{"formula": "rhombohedral antimony tritelluride", "sg": "R3̄m", "case": "p-type transport", "xc": "r2SCAN+SOC", "remark": "The undoped crystal's own electrons and holes change the coefficient by 10 μV/K or more up to 10¹⁸ per cm³ at 300 K, up to 10¹⁹ at 600 K and up to 10²⁰ at 900 K, and the second set's often at heavier doping and lower temperature too. Those values hang on the gap, and on giving electrons and holes the same relaxation time. r2SCAN usually makes a gap too narrow. HSE06 gives these bands a gap of 0.05 eV", "Seebeck coefficient at 600 K (doping 1e+18 per cm³) [μV/K]": 70, "Seebeck coefficient at 600 K (doping 1e+19 per cm³) [μV/K]": 195, "Seebeck coefficient at 600 K (doping 1e+20 per cm³) [μV/K]": 181, "Seebeck coefficient at 600 K (doping 1e+21 per cm³) [μV/K]": 59}
{"formula": "CsCl-type strontia", "xc": "r²SCAN", "electron Frohlich coupling": 2.74, "electron polaron binding [meV]": 162, "electron polaron mass [m_e]": 1.1, "mean longitudinal polar phonon [meV]": 57}
{"formula": "ZrP₂S₆", "sg": "Fdd2", "xc": "r²SCAN", "remark": "signs depend on the cell's orientation", "second-harmonic coefficient (d32) [pm/V]": -19.5, "second-harmonic coefficient (d33) [pm/V]": 16.1, "second-harmonic coefficient (d31) [pm/V]": -1.22}
{"formula": "Au₃NbTe₄", "sg": "P4̄3m", "case": "at a temperature of 300 K", "xc": "r2SCAN+rVV10", "lattice thermal conductivity [W/(m K)]": 2.8, "isotopically pure lattice thermal conductivity [W/(m K)]": 2.8, "lattice thermal conductivity in 100 nm grains [W/(m K)]": 1.2, "lattice thermal diffusivity [mm²/s]": 2.1, "isochoric heat capacity [MJ/(m³ K)]": 1.34, "heat capacity weighted anharmonic linewidth percent of frequency": 2.7}
{"formula": "BaYCuS₃", "sg": "Cmcm", "xc": "r²SCAN", "mean static permittivity": 14.1, "mean polar phonon [meV]": 31, "mean phonon [meV]": 21}
{"formula": "Ba₂TbSbO₆", "sg": "Fm3̄m", "xc": "r²SCAN", "strongest infrared line [cm-1]": 616, "strongest infrared line's intensity [km/mol]": 3146, "total infrared intensity [km/mol]": 8279, "highest polar longitudinal frequency [cm-1]": 713}
{"formula": "ordered Mg₀.₇₅Cd₀.₂₅Te", "sg": "P4̄m2", "xc": "r2SCAN+rVV10 and r2SCAN", "remark": "signs depend on the cell's orientation", "piezoelectric strain coefficient (d15) [pC/N]": -6.9, "piezoelectric strain coefficient (d31) [pC/N]": -3.8}
{"formula": "Ca3FeN3", "sg": "P63/m", "case": "at 600 K", "xc": "r²SCAN", "lattice thermal conductivity within one 100 nm grain (a) [W/(m K)]": 2.1, "lattice thermal conductivity within one 100 nm grain (b) [W/(m K)]": 2.1, "lattice thermal conductivity within one 100 nm grain (c) [W/(m K)]": 3.0}